At the HSE06 ΔSCF on r2SCAN geometries level, the (Nᵢ–Sn_Hf) defect complex in monoclinic HfO₂ [P2₁/c] (charge -1, on the O site with 3 Hf at 2.04 to 2.14 Å, atom: O with 2 Hf at 2.01 to 2.06 Å and 1 Sn at 2.19 Å, 2.2 Å from the defect) (remark: such values missed their lab check) shows a core-level O 1s binding-energy shift (relative to the same site in the perfect crystal) of -0.41 eV and a core-level O 1s binding-energy shift (relative to the mean over O's sites in the perfect crystal) of -0.67 eV.